| Formula | Space group | Case | Theory | Remark | Result |
|---|---|---|---|---|---|
| Sr3Mg4Si4 | Immm, no. 71 | H_i center | r²SCAN | - | binding energy of a single interstitial H atom 0.03 eV; relaxation volume Ω_rel of an interstitial hydrogen atom 5.0 Å3; change in the cell's net magnetic moment due to a single hydrogen interstitial 0.00 μ_B |
| MgCdTi2O6 | R3, no. 146 | V_O^{×} center | r²SCAN | - | net moment change per monovacancy (ΔM_vac) 0.00 μ_B |
| YZr3N4 | Pm-3m | interstitial Al | r²SCAN | with one N atom pushed out of its site | insertion voltage for a single Al atom -2.24 V; relaxation volume Ω_rel of an interstitial aluminum atom 27.5 Å3 |
| Bi4HgSe7 | C2/m, no. 12 | - | a learned potential, on slabs that it relaxed and DFT didn't | - | area-weighted surface energy of the Wulff shape (MLIP-relaxed slabs, no DFT relaxation) 0.37 J/m2; area fraction of the dominant facet family in the Wulff shape (MLIP-relaxed slabs, no DFT relaxation) 25 %; Wulff shape flatness (MLIP-relaxed slabs, no DFT relaxation) 1.25; Wulff shape elongation (MLIP-relaxed slabs, no DFT relaxation) 1.085; Wulff particle sphericity Ψ (surface slabs relaxed by a machine-learning force field, not DFT) 0.92 |
| In5P3Te3 | Pmm2, no. 25 | (010) surface | r²SCAN | on the InTe side of (010), next to In | energy barrier for H2 dissociation from the molecularly adsorbed state (r²SCAN) 0.58 eV; DFT-r2SCAN reaction barrier for H2 dissociation starting from the free molecule and clean surface 0.513 eV; r2SCAN dissociative adsorption energy of H2 (adjacent fragments) -0.53 eV; r2SCAN transition-state energy for H2 dissociation 0.51 eV |
| LiPtIn4 | I4/mcm, no. 140 | - | r2SCAN+rVV10 | - | modulus of rigidity (G) 19 GPa; Young's modulus 52 GPa |
| K2CdTe2 | Ibam, no. 72 | - | DD-r2SCANH with spin-orbit coupling | - | calculated band gap Eg 3.27 eV |
| ZrP2 | Pnma | - | r2SCAN+rVV10 | - | enthalpy of formation -1.11 eV atom⁻¹ |
| Hf3ZrN2 | C2/m, no. 12 | dilute Pd dopant | r²SCAN | - | Pd solution energy E_sol 1.20 eV; ΔH_sol(Pd) at saturation 2.73 eV; Pd impurity relaxation volume Ω_rel -3.0 Å3 |
| Y2HgTe | Cmcm, no. 63 | - | r2SCAN+rVV10 | - | D_calc 7.63 g/cm^3; ΔE vs. competing phases -3 meV/atom; E_coh per atom 4.09 eV atom⁻¹; electronic DOS g(EF) 0.57 per eV per atom |
| Li2TaNbO6 | R3, no. 146 | - | G0W0 with the Bethe-Salpeter equation (from r2SCAN) | - | calculated Eg^opt (G0W0+BSE) 4.77 eV; energy of the lowest-lying direct excitonic state at the G₀W₀+BSE level 4.81 eV; calculated Eb of the optical-gap exciton 0.74 eV |
| SnSi29N40 | Pm | - | r²SCAN | - | magnetization M 0.00 μB/atom |